First-principles data

compound; symmetry; system; functional; result
Rh2Sb; Pnma; (100) surface, 11.4 Å film; DFT-PBEsol; average DOS within approximately ±0.4 eV of the Fermi level 0.842 states/eV per atom
ZnNi2Sc; P4/mmm; neutral scandium vacancy, calculated in a cell of 32 atoms; HSE12; average DOS within approximately ±0.4 eV of the Fermi level 0.273 states/eV per atom
SnSi7; P21/m; aluminum incorporated on the tin sublattice, 1/8 substitution; rVV10; average DOS within approximately ±0.4 eV of the Fermi level 0.132 states/eV per atom
BiSnSc4N2; P-6m2; carbon incorporated on the nitrogen sublattice, 1/8 substitution; r²SCAN+D3(BJ); average DOS within approximately ±0.4 eV of the Fermi level 0.418 states/eV per atom
V6NiP; P3; -; DFT-r2SCAN; average DOS within approximately ±0.4 eV of the Fermi level 1.033 states/eV per atom
ScNi2Zn10; P-1; Co substituting for Ni, 1 in 4; DFT (LDA); average DOS within approximately ±0.4 eV of the Fermi level 0.486 states/eV per atom
Al3NiMg2; P63/mmc; neutral nickel vacancy, calculated in a cell of 36 atoms; BEEF-vdW; average DOS within approximately ±0.4 eV of the Fermi level 0.346 states/eV per atom
Y8PSe4S3; R-3m; -; r²SCAN+SOC; average DOS within approximately ±0.4 eV of the Fermi level 0.370 states/eV per atom
L12 Rh3V; -; gold incorporated on the rhodium sublattice, 1/24 substitution; LDA (VWN); average DOS within approximately ±0.4 eV of the Fermi level 0.827 states/eV per atom
Rh3MnLa2Sb4; C222; silver incorporated on the rhodium sublattice (5-fold site), 1/9 substitution; DFT-r2SCAN; "average DOS within approximately ±0.4 eV of the Fermi level 0.426 states/eV per atom; degree of spin polarisation around E_F -1.11 %; total spin magnetic moment of the cell 12.16 μ_B; largest on-site spin moment 4.062 μ_B"
GaIn5P2Sb4; P1; tin incorporated on the indium sublattice (site 3 of 5), 1/10 substitution; r²SCAN+SOC; average DOS within approximately ±0.4 eV of the Fermi level 0.165 states/eV per atom
A15 PtV3; -; chromium incorporated on the platinum sublattice, 1/8 substitution; vdW-DF2; average DOS within approximately ±0.4 eV of the Fermi level 1.252 states/eV per atom